First-principles data

Within WC, cubic NbP [#216] (remark: doubtful: it includes the strain energy of another functional's geometry) is found to have an energy difference ΔE with respect to the I41md phase of 1054 meV per atom.